Simulation summary

When P_In–Mg_In in InP (indium phosphide) (charge +1, atom: P with 4 P at 2.21 to 2.25 Å, part of the defect) is calculated with r2SCAN ΔSCF (remark: such values missed their lab check, which had only other elements; one k-point can split like atoms by about 0.3 eV), the ΔBE(P 2p) vs. defect-free bulk is 3.54 eV, the P 2p BE shift due to initial-state effects, relative to the perfect lattice is 3.36 eV and the core-hole screening component of the phosphorus 2p XPS chemical shift vs. the defect-free crystal is 0.18 eV.